First-principles data

Compound; Symmetry; System; Theory; Remark; Energy of formation [eV per atom]
SrLa2Hf3O9; P-3m1; -; DFT-PBE; doubtful: it includes the strain energy of another functional's geometry; -3.23
Ta2Nb4C3; C2/m; C2/m ordering, 44% unlike pairs; DFT-PBEsol; -; -0.59